ordered Sb2Se1.5S1.5 (space group Pmc21) by r²SCAN+rVV10 → G 16.5 GPa, Young's modulus (Y) 41.8 GPa, ν 0.27, density 5.26 g/cm³, hydrostatic bulk modulus 27.2 GPa, elastic anisotropy index Aᵁ 1.7
Dy2EuS4 (space group Pnma) by r²SCAN shifted to the HSE06 gap → zero-frequency electronic refractive index 2.45, electronic part of the relative permittivity (ε_el) 6.01, refractive index at 589 nm 2.43, long-wavelength birefringence 0.173, 589 nm birefringence 0.288, energy at which direct absorption first reaches 1 per micrometre 1.64 eV
U3PaNa4N8 (space group R-3m) by r2SCAN meta-GGA → energy above hull (E_hull) 0.0 meV atom⁻¹, energy of cohesion 5.40 eV atom⁻¹, density 7.84 g/cm³, ΔE_f with SOC -1.349 eV atom⁻¹
CaMgSe2 (space group P4/mmm) by HSE06 hybrid DFT → calculated direct gap E_g^dir 2.29 eV, calculated band gap with SOC 2.00 eV, calculated direct band gap with SOC 2.14 eV
TiPu2Li3S6 (space group C2/m) by r2SCAN meta-GGA → N_v at room temperature 1.9e+20 per cm³, splitting between the top valence band and the next same-spin band 0.01 eV, depth of the opposite-spin valence-band top below the VBM 1.87 eV
Cu2Eu (space group Imma) by r2SCAN meta-GGA → volume-normalised absorption cross-section of a small spherical particle in water over 400–700 nm 22 μm²/μm³, volume-normalised absorption cross-section of a small spherical particle in water over 700–1350 nm 5.4 μm²/μm³
InIr5Mg6 (space group Cmmm) by r2SCAN meta-GGA → number of 5d electrons per iridium atom in filled states 8.6, band center ε_5d − E_F of occupied Ir states -2.05 eV, number of 5s electrons per indium atom in filled states 1.4, band center ε_5s − E_F of occupied In states -6.55 eV, number of 5p electrons per indium atom in filled states 2.9, band center ε_5p − E_F of occupied In states -3.37 eV
HgLaCsS3 (space group Cmcm) by r²SCAN+rVV10 → band center ε_5d − E_VBM of occupied Hg states -6.20 eV, number of 3p electrons per sulfur atom in filled states 4.9, band center ε_3p − E_VBM of occupied S states -1.29 eV
Cr5CsSe8 (space group C2/m) by r²SCAN shifted to the HSE06 gap → zero-frequency electronic refractive index 3.29, electronic part of the relative permittivity (ε_el) 10.8, refractive index at 589 nm 3.26, long-wavelength birefringence 0.190, 589 nm birefringence 0.588, energy at which direct absorption first reaches 1 per micrometre 1.22 eV
Yb2CuOsO6 (space group C2/m) by r²SCAN+U → absolute local spin moment on Yb including SOC 0.48 μ_B, absolute local spin moment on Cu including SOC 0.55 μ_B, absolute local spin moment on Os including SOC 1.18 μ_B
TiZn2O4 (space group Imma) by r2SCAN meta-GGA → a-axis hole effective mass 0.93 m_0, m*_h,∥c 1.6 m_0, effective hole mass parallel to b 4.5 m_0
GaIr5Sc4 (space group P4/mmm) by r2SCAN meta-GGA → spectral position of the reflectivity minimum 410 nm, reflectance at the local minimum of the reflection spectrum 32 %
Ca5SrS6 (space group C2/m) by r2SCAN meta-GGA → effective mass of electrons at an angle of 2° to [10−1] 0.44 m_0, effective electron mass m*_e (⊥ to that direction) 0.43 m_0
Rh6ZrSc5 (space group Cmmm) by r2SCAN meta-GGA → ε_1 at 633 nm -4.4, imaginary part of the relative permittivity at 633 nm 12
Na2LiP3O9·4H2O (space group P-1) by r2SCAN meta-GGA → elastic constant C44 12.3 GPa, elastic constant C55 17.1 GPa, elastic constant C66 16.2 GPa, elastic constant C14 -2.2 GPa, elastic constant C15 3.7 GPa, elastic constant C16 0.2 GPa
AlInCu2Pd2Zr2 (space group P-4m2) by r2SCAN meta-GGA → electric field gradient (EFG) V_zz at aluminum nuclei 0.10 ×10²¹ V/m², aluminum electric field gradient (EFG) asymmetry parameter 0.00, absolute value of the nuclear quadrupole coupling constant of aluminum 0.365 MHz, highest NQR transition frequency for Al 0.109 MHz
GaMg2AgTe4 (space group I-42m) by r²SCAN+rVV10 → number of 4d electrons per silver atom in filled states 9.9, band center ε_4d − E_VBM of occupied Ag states -3.34 eV, number of 4s electrons per gallium atom in filled states 1.1, band center ε_4s − E_VBM of occupied Ga states -6.99 eV, number of 4p electrons per gallium atom in filled states 1.9, number of 5s electrons per tellurium atom in filled states 1.8
MnCoTl2Cl6 (space group P-1) by HSE06 hybrid DFT → calculated energy gap 4.0 eV
GaRh2Sc3 (space group P4/mmm) by r2SCAN meta-GGA → Drude plasma frequency 4.24 eV, root-mean-square Fermi velocity 5.43 ×10⁵ m/s, ρ_0 × λ 15.6 ×10⁻¹⁶ Ω m², smallest principal plasma frequency 3.90 eV, largest principal plasma frequency 4.40 eV, ρλ product along the best axis 14.1 ×10⁻¹⁶ Ω m²
TbRe2SiC (space group Cmcm) by r2SCAN meta-GGA → ⟨V_Bader⟩(Tb) 15.6 Å³, ⟨V_Bader⟩(Re) 17.6 Å³, ⟨V_Bader⟩(Si) 13.6 Å³, ⟨V_Bader⟩(C) 13.1 Å³
ordered Ge0.5Si0.5 (space group C2/m) by HSE06 hybrid DFT → calculated direct gap E_g^dir 1.54 eV, calculated band gap with SOC 1.34 eV; vs measured: Ge0.5Si0.5 (alloy, amorphous): optical gap = 1.43 eV (film, hydrogenated a-Si,Ge:H, about 50 at.% Ge, magnetron sputtered, Tauc plot)
SnRh4La2As3 (space group P-4m2) by r2SCAN meta-GGA → electric field gradient (EFG) V_zz at lanthanum nuclei -4.98 ×10²¹ V/m², lanthanum electric field gradient (EFG) asymmetry parameter 0.89, absolute value of the nuclear quadrupole coupling constant of lanthanum 24.8 MHz, highest NQR transition frequency for La 4.86 MHz, electric field gradient (EFG) V_zz at tin nuclei -18.4 ×10²¹ V/m², tin electric field gradient (EFG) asymmetry parameter 0.00
ordered Hf1.5Ti1.5In (space group Pmmm) by r2SCAN meta-GGA → heat of formation -0.2 eV atom⁻¹
TiVW2 (space group F-43m) by r2SCAN meta-GGA → net magnetic moment μ 0.0 μB per atom